Computed values

| compound | space group | theory | result |
|---|---|---|---|
| rhombohedral Sn3As2Te6 | R-3m | r²SCAN+rVV10 | Vzz(As) -3.18 ×10²¹ V/m²; EFG asymmetry parameter η at the As site 0.00; unsigned quadrupole coupling constant (QCC) of As 23.9 MHz; highest NQR transition frequency for As 12.0 MHz |
| trigonal Cs3BiP2O8 | P-3m1 | HSE06 hybrid DFT | calculated bandgap energy 5.11 eV |
| orthorhombic Zn4PtBa | Pmma | r2SCAN meta-GGA | free-carrier plasma frequency 4.28 eV; rms electron group velocity at EF 5.53 ×10⁵ m/s; ρλ 16.7 ×10⁻¹⁶ Ω m²; lowest plasma frequency ωp 2.65 eV; largest intraband plasma frequency 5.30 eV; product of bulk resistivity and mean free path (ρ0λ) along the optimal axis 11.5 ×10⁻¹⁶ Ω m² |
| Ba3Pd4Al2 | C2/m | r2SCAN meta-GGA | dNN(Pd–Al) 2.54 angstrom; dNN(Ba–Pd) 3.30 angstrom |
| AgSb2 | P-3m1 | r²SCAN+rVV10 | Vzz(Ag) -0.64 ×10²¹ V/m²; EFG asymmetry parameter η at the Ag site 0.00; Vzz(Sb) 0.78 ×10²¹ V/m²; EFG asymmetry parameter η at the Sb site 0.00; unsigned quadrupole coupling constant (QCC) of Sb 10.2 MHz; highest NQR transition frequency for Sb 3.05 MHz |
| MgPt3Ga2 | P6/mmm | r2SCAN meta-GGA | V/N 17.8 Å³/atom |
| CsNaPdAs2 | Cmcm | r²SCAN+rVV10 shifted to the HSE06 gap | refractive index at 589 nm for light polarized along a 3.50; refractive index along the b axis at 589 nm 3.50; index of refraction along c at a wavelength of 589 nm 3.74 |
| tetragonal Sn4CsO8 | I4/m | r2SCAN meta-GGA | dNN(Sn–O) 2.07 angstrom; dNN(Cs–O) 3.26 angstrom |
| LiSrCrF6 | P312 | r²SCAN+U | average spin moment per Cr atom including induced moments 3 Bohr magnetons |
| hexagonal InV3Sb5 | P6/mmm | r²SCAN+rVV10 | intensity reflection coefficient at 450 nm 50 %; intensity reflection coefficient at 550 nm 46 %; intensity reflection coefficient at 633 nm 50 %; intensity reflection coefficient at 650 nm 51 % |
| Ca2Pd3Ga5 | Ibam | r2SCAN meta-GGA | Pd 4d orbital occupancy per atom 9.3; mean energy of the filled palladium 4d states measured from the Fermi level -3.56 eV; Ga 4s orbital occupancy per atom 1.2; mean energy of the filled gallium 4s states measured from the Fermi level -6.40 eV; Ga 4p orbital occupancy per atom 2.3; mean energy of the filled gallium 4p states measured from the Fermi level -2.95 eV |
| cubic BiAuEuSr | F-43m | r²SCAN+rVV10 | Js 0.68 T; spin polarisation at the Fermi level 100 % |